Calculated properties

According to r2SCAN on r2SCAN+rVV10 geometries, a surface Zr atom (bonded to 6 O, and to S of the adsorbate; 1.7 Å below the adsorbate-free surface's top heavy atom) beside reacted EtSH (split into C2H5S (on Zr) and H (on O)) on monoclinic ZrO<sub>2</sub>(-111) hydroxylated to 4.5 bridged OH groups/nm² (surface concentration Γ = 0.75 nm⁻²) (remark: other products may be lower) has a ground-state Bader charge of Zr of 2.58 e and a Bader atomic charge q(Zr) in the core-hole final state, hole charge counted of 2.57 e.